First-principles data

monoclinic BiMgZn (space group C2/m) / rVV10 / mean spacing of the layers: 7.412 Å